Simulation summary

Within r2SCAN+rVV10 on rev-vdW-DF2 geometries, an ordered monolayer of the amine C10H6F17N (R-NH2 → RNH2*, R = 1H,1H,2H,2H-perfluorodecyl) on adsorbate-free Cu(111) surface (molecules packed at 3.04 per nm², 1 to a cell) (remark: this kind of calculation missed its lab check; such changes were mostly too negative) is found to have a work-function modification Δϕ due to the coating of -1.25 eV.